Simulation summary

## third transition state in the aqueous cleavage of the Si-N bond of Si(OH)3-NHCH3 (a cluster model of SiCN) by water, 3 further explicit waters, in pure water, associative path; at this point: Si-N breaks
B3LYP-D4/C-PCM results
Si–N(leaving group) distance: 2.619 Å
imaginary frequency magnitude: 84 cm^-1

## first intermediate in the aqueous cleavage of the Si-N bond of Si(OH)2-NH in the ring Si(OH)2NH(SiH2NH) (a cluster model of silicon nitride) by acid hydrolysis with H3O⁺, 3 further explicit waters, etchant at 1 mol/L, associative path; at this point: adduct
B3LYP-D4/C-PCM results
Si–N(leaving group) distance: 1.725 Å

## second transition state in the aqueous cleavage of the Si-N bond of SiF-NH at a corner of the cage Si4(NH)6, whose other corners bear H (a cluster model of silicon nitride) by F⁻, 3 further explicit waters, etchant at 1 mol/L, associative path; at this point: H transfer
B3LYP-D4/C-PCM results
Si–N(leaving group) distance: 1.945 Å
imaginary frequency magnitude: 786 cm^-1

## first saddle point on the reaction path for Si–N bond breaking by water with H3PO4 assistance in the water-solvated SiN_x model cluster Si(NHSiH3)2(NH2)-NHSiH3, 3 further explicit waters, etchant at 1 mol/L, associative path; at this point: Si-O forms
B3LYP-D4/C-PCM results
Si–N(leaving group) distance: 1.712 Å
imaginary frequency magnitude: 90 cm^-1
Si···O distance for the bond being formed: 2.317 Å
∠(forming bond, bond to LG): 86 degrees

## reactant complex of the gas-phase reaction Si(CH3)3(N(CH3)2) + Si(OH)(OSiH3)3 → Si(CH3)3(OSi(OSiH3)3) + HN(CH3)2, singlet; second reactant: a molecular model of a lone silanol; surface modeled: silica
ωB97X-D3(BJ) results
Si–N distance (bond broken in the reaction): 1.77 Å
Si-N Mayer bond order (bond broken by the reaction): 0.91
H–O distance (bond broken in the reaction): 1.00 Å
H-O Mayer bond order (bond broken by the reaction): 0.86
Si-O internuclear distance for the bond formed in going from reactants to products: 3.68 Å
MBO(Si–O) for the bond formed during the reaction: 0.00

## second intermediate in the aqueous cleavage of the Si-N bond of SiF-NH at a corner of the cage Si4(NH)6, whose other corners bear H (a cluster model of silicon nitride) by H3PO4, 3 further explicit waters, etchant at 1 mol/L, associative path; at this point: adduct
B3LYP-D4/C-PCM results
Si–N(leaving group) distance: 2.086 Å
length of the new Si-O bond: 1.665 Å
angle θ between the newly formed bond and the bond to the leaving group (LG): 82 degrees

## second intermediate that forms as the NH2O⁻ ion splits the Si–N bond of an aqueous Si(OH)3-NHSiH3 cluster used to model Si3N4, 3 further explicit waters, etchant at 1 mol/L, associative path; at this point: adduct
B3LYP-D4/C-PCM results
Si–N(leaving group) distance: 2.035 Å

## third transition state in the aqueous cleavage of the Si-N bond of SiH(NH2)2-NHSiH3 (a cluster model of hydrogen-rich nitride or polysilazane) by HF with H3O⁺, 3 further explicit waters, etchant at 1 mol/L, its parts already together, associative path; at this point: 3 H transfers
B3LYP-D4/C-PCM results
Si–N(leaving group) distance: 1.836 Å
imaginary frequency magnitude: 323 cm^-1

## second transition state in the aqueous cleavage of the Si-N bond of SiH-NH at a corner of the cage Si4(NH)6, whose other corners bear H (a cluster model of silicon nitride) by HF, 3 further explicit waters, etchant at 1 mol/L, associative path; at this point: Si-N breaks
B3LYP-D4/C-PCM results
Si–N(leaving group) distance: 2.434 Å
imaginary frequency magnitude: 92 cm^-1

## the intermediate in the aqueous cleavage of the Si-N bond of Si(OH)2-NH in the ring Si(OH)2NH(SiH2NH)2 (a cluster model of silicon nitride) by HF, 3 further explicit waters, etchant at 1 mol/L, associative path; at this point: adduct
B3LYP-D4/C-PCM results
Si–N(leaving group) distance: 1.992 Å
length of the new Si-F bond: 1.713 Å
angle θ between the newly formed bond and the bond to the leaving group (LG): 175 degrees

## the first transition state in the aqueous cleavage of the Si-N bond of Si(OH)3-NHSiH3 (a cluster model of silicon nitride) by HF with acetic acid, 3 further explicit waters, etchant at 1 mol/L, its parts already together, associative path; at this point: Si-F forms
B3LYP-D4/C-PCM results
Si–N(leaving group) distance: 1.837 Å
imaginary frequency magnitude: 70 cm^-1
Si···F distance for the bond being formed: 2.525 Å
∠(forming bond, bond to LG): 173 degrees

## the transition state of the gas-phase ligand exchange Si(CH3)3(N(CH3)2) + Si2H6 → SiH(CH3)3 + CH3N(CH3)SiH2SiH3, singlet path
ωB97X-D3(BJ) results
breaking Si–N bond length: 2.05 Å
Si-N Mayer bond order (breaking bond): 0.55
breaking Si–H bond length: 1.87 Å
Si-H Mayer bond order (breaking bond): 0.26
incipient Si–H bond distance: 1.65 Å
BO_Mayer(Si–H) of the forming bond: 0.59

## first transition state in the aqueous cleavage of the Si-N bond of Si(NH2)-NH at a corner of the cage Si4(NH)6, whose other corners bear H (a cluster model of silicon nitride) by acid hydrolysis with H3O⁺, 3 further explicit waters, etchant at 1 mol/L, associative path; at this point: Si-O forms
B3LYP-D4/C-PCM results
Si–N(leaving group) distance: 1.919 Å
imaginary frequency magnitude: 86 cm^-1
Si···O distance for the bond being formed: 2.550 Å
∠(forming bond, bond to LG): 177 degrees

## ninth transition state in the aqueous cleavage of the Si-N bond of Si(NH2)2F-NHSiH3 (a cluster model of silicon nitride) by water (helped by H2SO4), 3 further explicit waters, etchant at 1 mol/L, its parts already together, associative path; at this point: Si-N breaks
B3LYP-D4/C-PCM results
Si–N(leaving group) distance: 3.101 Å
imaginary frequency magnitude: 54 cm^-1

## second activated complex formed as HF breaks the Si–N bond of Si(OH)F2–NHSiH3 (a cluster mimicking silicon nitride) in aqueous medium, 3 further explicit waters, etchant at 1 mol/L, associative path; at this point: H transfer
B3LYP-D4/C-PCM results
Si–N(leaving group) distance: 1.796 Å
imaginary frequency magnitude: 956 cm^-1

## gaseous Si(NCO)(OMe)3
PBE0-D3(BJ) results
Si-N bond length (central atom to ligand): 1.714 Å
Si-O bond length (central atom to ligand): 1.615 Å
central Si atomic charge from intrinsic atomic orbitals: 1.80 e
Bader charge of the central Si atom: 3.27 e